Computed values

crystal; space group; theory; result
Al3OsMn2; P4/mmm; HSE06; "electronic DOS in a window of about ±0.2 eV centered on the Fermi energy 0.222 states/eV per atom; spin polarisation of the electronic states near the Fermi level -36.68 %; maximum site-projected spin moment 4.003 Bohr magnetons"
Pt3Au2; R-3m; r2SCAN; electronic DOS in a window of about ±0.2 eV centered on the Fermi energy 0.929 states/eV per atom
scheelite-type YAsO4; I41/a; PBEsol; "stiffness matrix element C13 98.50 GPa; stiffness matrix element C33 225.1 GPa; stiffness matrix element C44 67.46 GPa; Hill-averaged Poisson ratio 0.298; vL (polycrystal) 6.830 km/s; polycrystalline shear wave velocity 3.665 km/s"
YRbSTe; R3m; EV93; CBM effective mass 0.60 m_e